Simulation summary

crystal, system, theory, remark, log10 of the ratio of the uptake rate on Ru(0001) to that on SiO2 at 150 °C, log10 of the ratio of the uptake rate on Ru(0001) to that on SiO2 at 250 °C, log10 of the ratio of the uptake rate on Ru(0001) to that on SiO2 at 350 °C
bare Ru(0001) versus amorphous SiO2 with 4.1 OH per nm², "initial uptake of AlCl3 with no inhibitor, precursor at 10 Pa", transition-state theory on optB88-vdW//r2SCAN+rVV10 (no better than guessing on published processes), "r2SCAN+rVV10 missed its lab check on sticking probabilities; first steps on ideal surfaces, not a film's selectivity; one patch of a glass that a learned potential made; the reference surface relaxed to a lower form; the slab has a lower form; this approach missed its lab check on selectivity; uptake on Ru(0001) may be too high; uptake on SiO2 may be too high", 0.0, 0.0, 0.0